r²SCAN predicts that an O atom (bonded to 1 In and 2 Ga at 1.84 to 2.14 Å) in amorphous In-Ga-Zn oxide (In:Ga:Zn = 2:2:1) (defect-free, quenched sample 4) (remark: such values missed their lab check; a learned potential made the glass) has an oxygen-17 quadrupolar coupling C_Q of 5.54 MHz and an electric-field-gradient (EFG) asymmetry η of 0.53.